Calculated properties

Task: estimate the r2SCAN with HSE06 band edges result for N on O's site in Ca3(BO3)2 (R-3c) (in the growth that favours it most).
Answer: defect formation energy at the valence band maximum (q = +2) 1.19 eV, defect formation energy at the valence band maximum (q = +1) 1.61 eV, defect formation energy at the valence band maximum (q = 0) 2.37 eV and defect formation energy at the valence band maximum (q = -1) 5.17 eV

Task: estimate the r²SCAN result for the (100) surface of YScS3 (Pnma) (ending in 2 S over Y).
Answer: surface energy γ 0.84 J/m^2